| compound | space group | case | method | remark | result |
|---|---|---|---|---|---|
| cluster of 6 Ni atoms on the bare MgO(100) surface | - | unreacted with the surface | HSE06+D3(BJ)//r²SCAN+rVV10 | the same calculation in r2SCAN+rVV10 missed its lab check; the flat form isn't level | energy of the heaped or upright form less the flat-lying form -0.30 eV |
| alpha-quartz silicon dioxide | - | H_i–C_O complex, charge 0, spin 1/2, about C1 symmetry, nucleus: O with 2 Si at 1.61 Å, 3.3 Å from the atom with the most spin | r²SCAN on HSE06 geometries | - | quadrupole coupling eQVzz/h of ¹⁷O -5.21 MHz; net spin on the atom (in its Voronoi cell) 0.010 electrons |
| Al3Ni | Pnma | - | PBEsol + defect scattering theory | not checked against measurements | residual resistivity per at.% of excess Al (dilute limit, with Ni vacancy as the compensating defect) 16.7 μΩ cm; residual resistivity per at.% of excess Ni (dilute limit, with Ni on Al's site as the compensating defect, at the 8d Al site) 20.8 μΩ cm |
| amorphous InGaZnO4 (cooled at 270 K/ps) | - | 24 Ga atoms, defect-free, quenched sample 1 | r²SCAN | not checked against measurements; a learned potential made the glass | standard deviation over atoms of the initial-state Ga 1s shift 0.22 eV; lowest initial-state Ga 1s binding-energy shift (relative to their mean) -0.29 eV; highest initial-state Ga 1s binding-energy shift (relative to their mean) 0.60 eV |
| cleavage of adsorbed SiHN(C(CH3)(NCH3))(CH3) into surface-bound N,N'-dimethylacetamidinate and SiH on the silicon-terminated (011) face of MnP-type RhSi (axes chosen so that b < a < c) | - | Me-amd: N,N'-dimethylacetamidinate | harmonic transition-state theory on optB88-vdW//rev-vdW-DF2 | the same calculation in rev-vdW-DF2 missed its lab check on barriers; the saddle has no imaginary mode on a rigid slab | log10 of the forward rate constant in s⁻¹ (200 °C) 4.4; log10 of the forward rate constant in s⁻¹ (300 °C) 5.8; log10 of the forward rate constant in s⁻¹ (400 °C) 6.8; log10 of the backward rate constant in s⁻¹ (300 °C, per site at unit coverages) 8.3 |
| wurtzite GaN | P63mc | F on N's site, charge +1, spin 1/2, about Cs symmetry, nucleus: N with 4 Ga at 1.94 to 1.95 Å, 1.95 Å from the atom with the most spin, mean of 2 alike | r²SCAN on HSE06 geometries | this charge is never the stable one | quadrupole coupling eQVzz/h of ¹⁴N -0.13 MHz; net spin on the atom (in its Voronoi cell) 0.060 electrons |
| hafnium zirconate | Cmmm | Ta_Zr defect | DD-RSH-CAM | this method missed its lab check on levels | zero phonon line (hole capture at charge 0) 5.20 eV; relaxation energy (hole capture at charge 0) 1.30 eV; mean phonon energy (hole capture at charge 0) 81 meV; lower bound on the Huang Rhys factor (hole capture at charge 0) 16.0; classical barrier to nonradiative capture (hole capture at charge 0) 2.92 eV; emission peak if radiative (hole capture at charge 0) 3.90 eV |
| β-Si3N4(0001) slab terminated by 6.0 NH2 and 6.0 NH per square nanometer of surface | - | F atom (no bond to the surface; accepting 3 H bonds from N) of reacted ClF3 (split into ClF2 (with no bond to the surface) and F (on N)), 0.67 nm⁻² coverage | r²SCAN+rVV10 | other products may be lower | shortest hydrogen-bond length from H to its acceptor (accepted from N) 1.43 Å; height above the adsorbate-free surface's top heavy atom 1.2 Å |
| gaseous TiF2Cl2⁻ | - | doublet, anion of: dichlorodifluorotitanium | ωB97X-D3(BJ) | - | Ti-F distance (center to ligand) 1.822 Å; Ti-Cl distance (center to ligand) 2.329 Å; Cl-Ti-Cl angle 110 degrees; Cl-Ti-F angle 106 degrees; F-Ti-F angle 122 degrees |
| m-hafnium dioxide | - | Ru_Hf defect, charge +2, spin 1, about C1 symmetry, nucleus: Hf with 7 O at 2.03 to 2.23 Å, 3.43 Å from the atom with the most spin | DD-PBE0 on HSE06 geometries | - | net spin on the atom (in its Voronoi cell) 0.002 electrons |
| Nb2B3 | Cmcm | - | r²SCAN | not checked against measurements | electron-phonon coupling constant λ 0.405; transport electron-phonon coupling constant λ_tr (along a) 0.420; transport electron-phonon coupling constant λ_tr (along b) 0.410; transport electron-phonon coupling constant λ_tr (along c) 0.395; logarithmic average phonon energy ω_log 35.5 meV |
| NiF⁺ → Ni⁺ + F in the gas phase | - | - | ωB97M-V//ωB97X-D3(BJ) | not checked against measurements | dissociation energy at 0 K 2.77 eV |
| a-In–Ga–Zn–O with cation ratio In:Ga:Zn = 1:3:2 | - | O atom (bonded to 1 In and 3 Zn at 1.96 to 2.11 Å), pristine, quenched model 3 | HSE06 on r²SCAN geometries | such values missed their lab check; a learned potential made the glass; the sign means little, as η is near 1 | quadrupole coupling C_Q of ¹⁷O -1.98 MHz |
| rhombohedral lanthanum aluminum oxide | - | Cu_Al defect, lowest formation energy configuration for each q | r²SCAN | rough, as the host's stress is far from linear; not checked against measurements | pressure coefficient of the transition level's height above the valence band (-1/-2) 36 meV/GPa; pressure coefficient of the transition level's depth below the conduction band (-1/-2) -42 meV/GPa |
| amorphous Si36N22C28H54 (SiCN:H, [H] = 39 at.%) | - | reaction Si-CH3 + NH3 → Si-NH2 + CH4 of one molecule with one Si-CH3 bond, one bond chosen as representative, 1.87 Å long, coordination 2 N + 2 C at the attacked Si and 3 H + 1 Si at the leaving C, angles to the bond at that C 110°, 111°, 113° | r²SCAN on r²SCAN+rVV10 geometries | not checked against measurements; the glass is a bond-switching model | energy of the molecule beside the bond before it reacts (relative to the free gas and the empty glass) 0.51 eV |
| bixbyite In2O3 | Ia-3 | Sn on In's site next to a vacancy of In, charge -1, spin 1/2, on the In site with 6 O at a mean 2.18 Å and the In site with 6 O at a mean 2.19 Å, about C1 symmetry | r²SCAN on HSE06 geometries | this charge is never the stable one | net spin on all the In atoms -0.03 electrons; net spin on all the O atoms 1.03 electrons; net spin on all the Sn atoms 0.00 electrons |
| gaseous SnH(OH)2 | - | name: hydridodihydroxotin | B2GP-PLYP-D3(BJ)//ωB97X-D3(BJ) | not checked against measurements | vertical ionization energy 8.59 eV; adiabatic ionization energy 7.64 eV; vertical electron affinity 1.67 eV; adiabatic electron affinity 2.37 eV; anion vertical detachment energy 3.12 eV |
| the gas-phase dissociative electron attachment e⁻ + W(C2H4)(CO)4 → W(C2H4)(CO)3⁻ + CO | - | - | B2GP-PLYP-D3(BJ)//ωB97X-D3(BJ) | not checked against measurements | thermochemical threshold energy at 0 K 0.11 eV |
| an interstitial O2 molecule in amorphous In-Zn oxide (In:Zn = 1:1) | - | at a site beside a void where it rests at charge 0 as a triplet O2 molecule, with O bonded to Zn at 2.39 Å, and O bonded to Zn at 2.46 Å, Fermi level at the conduction band minimum, against O2 gas | HISS | a learned potential made the glass; not checked against measurements, and a related check on crystals missed; without dispersion; one site in one model; includes a lasting rearrangement of the glass | formation energy (charge -2) -0.22 eV |
| the reaction SiH3OC(CH3)(CHC(CH3)(O))* → acac* + SiH3* on Si-terminated PtSi(011) (axes b < a < c) | - | acac: acetylacetonate | harmonic transition-state theory on RPBE//rev-vdW-DF2 | the saddle is mainly another motion than the bond's breaking | log10 of the backward rate constant in s⁻¹ (300 °C, per site at unit coverages) -1.4; log10 of the reaction probability per collision from the gas (300 °C) -5.0 |
| the aqueous cleavage of the Si-O bond of Si(OH)3-OGa(OH)2(H2O) (a cluster model of a silicate of Ga) by water (helped by H3PO4) | - | 3 further explicit waters, etchant at 1 mol/L, associative path | LC-ωPBE-D3(BJ)/SMD//B3LYP-D4 | this method missed its lab check; the change with temperature is unreliable; the metal has fewer neighbors than in many solids, so may react far more easily than its film; the metal may hold too few waters; forms with a further bridge, which can be much lower, were left out | log10 of the Eyring rate per bond in s⁻¹ (80 °C, 1 mol/L of etchant) 1.4; log10 of the Eyring rate per bond in s⁻¹ (160 °C, 1 mol/L of etchant) 2.4 |
| tetragonal (P42/nmc) Hf0.5Zr0.5O2 with Y on 3.12% of the cation sites, Ga on 3.12% of the cation sites and compensating vacancies on 1.56% of the O sites | - | stress-free, one quasi-random Hf15Zr15YGaO63 cell | r²SCAN+rVV10 | not checked against measurements | shortest edge of the pseudocubic cell 5.074 Å; middle edge of the pseudocubic cell 5.079 Å; longest edge of the pseudocubic cell 5.185 Å |
| amorphous In-Ga-Zn oxide (In:Ga:Zn = 4:1:1) | - | In atom (bonded to 5 O; 2.79 Å from the defect) at interstitial H (charge -1; as H on metal; nearest metals Zn at 1.8 Å, In at 1.8 Å, In at 2.8 Å, Ga at 2.9 Å and In at 3.0 Å) | LAK on r²SCAN geometries | such values missed their lab check, which had only other elements; a learned potential made the glass; usually not the lowest form at this charge; the sign means little, as η is near 1 | quadrupole coupling C_Q of ¹¹⁵In -72 MHz |
| an isolated pair of neutral F and Na atoms | - | lowest electronic state found, classical scattering by the repulsive part of the potential, F striking Na at rest, by laboratory energy | scalar-relativistic r²SCAN | not checked against measurements | nuclear stopping cross section (at 183 eV) 171 eV Å²; nuclear stopping cross section (at 548 eV) 253 eV Å²; nuclear stopping cross section (at 1826 eV) 368 eV Å²; nuclear stopping cross section (at 5479 eV) 425 eV Å² |
| acetylacetone (enol) adsorbed on a free sheet of graphene | - | not dissociated, surface concentration 0.77E14 cm-2 | r²SCAN+rVV10 | - | net Bader charge on the adsorbate -0.01 e; work function change on adsorption -0.12 eV |
| gas-phase reaction SiH3Cl + HF → SiH3F + HCl | - | - | ωB97M-V//PBE0-D3(BJ) | not checked against measurements; the barrier from the reactants' complex may be much higher | activation enthalpy at 298 K (one step, from separated reactants) 101.8 kJ/mol; Gibbs energy of activation at 298 K and 1 bar (one step, from separated reactants) 139 kJ/mol; Gibbs energy of activation at 500 K and 1 bar (one step, from separated reactants) 164 kJ/mol; Gibbs energy of activation at 700 K and 1 bar (one step, from separated reactants) 190 kJ/mol |
| fluorinated α-Al2O3(0001) with 15.3 F/nm² | - | reaction AlI2* + F* + HI(g) → AlI3* + HF(g) at a top Al atom (originally bonded to 3 O and 3 F), lateral cell area of 1.37 nm² | RPBE//r²SCAN+rVV10 | not checked against measurements | reaction energy of the ligand's uptake 0.71 eV |
| wurtzite aluminium nitride | - | Si_Al defect, charge +1, atom: Al with 4 N at 1.87 to 1.95 Å, 3.1 Å from the defect | HSE06 ΔSCF on r²SCAN geometries | such values missed their lab check, which had only other elements | core-level Al 2p binding-energy shift (relative to the perfect crystal) 0.64 eV |
| amorphous In-Ga-Zn oxide (In:Ga:Zn = 4:2:3) | - | O atom (bonded to 3 In and 1 Zn; 3.75 Å from the defect) at interstitial H (charge -1; as H on metal; nearest metals In at 1.7 Å, In at 2.1 Å, Zn at 2.9 Å, Ga at 3.0 Å and In at 3.1 Å) | LAK on r²SCAN geometries | such values missed their lab check; a learned potential made the glass; usually not the lowest form at this charge | quadrupole coupling C_Q of ¹⁷O -3.15 MHz |
| hydroxyl-terminated monoclinic-phase ZrO2(-111) carrying 4.5 bridging OH groups per nm², after 1.5 OH groups per nm² were each replaced by one F | - | reaction OH(surface) + HF(g) → F(surface) + H2O(g), lateral cell area of 1.33 nm² | HSE06//r²SCAN+rVV10 | not checked against measurements | mean reaction energy (from zero up to this coverage) -0.57 eV; mean reaction energy (from 0.8 per nm² up to this coverage) -0.46 eV |
| gas-phase dissociation SiMe3(NH2)⁺ → SiMe3 + NH2⁺ | - | - | ωB97M-V//ωB97X-D3(BJ) | not checked against measurements | dissociation energy at 0 K 7.06 eV |
| H3O⁺-mediated Al–Sb bond hydrolysis in Al(OH)2(H2O)–SbH2 (AlSb cluster model) in aqueous solution | - | 3 extra explicit H2O, [etchant] = 1 M, hydrolysis pathway | LC-ωPBE-D3(BJ)/SMD//B3LYP-D4 | this method missed its lab check; in ωB97M-V/SMD it lies below a neighboring minimum, so is no barrier from that side; includes the metal's uptake of water; the metal may hold too few waters | Gibbs energy of the second transition state relative to the separated reactants (H transfer, 25 °C) 13.9 kJ/mol |